Simulation summary

RPBE ΔSCF on r²SCAN+rVV10 geometries gives a surface Rh atom (bonded to 9 Rh, and to C of the adsorbate; 0.1 Å above the adsorbate-free surface's top heavy atom; one of 2 alike) beside intact adsorbed CpH on clean Rh(111) (coverage 1.01 per nm²) (remark: its lab check passed, but had no case like this) a core-level Rh 3d5/2 binding energy (from the Fermi level, calibrated to one measured line) of 306.91 eV and a core-level Rh 3d5/2 binding-energy shift (relative to the substrate's own line) of -0.31 eV.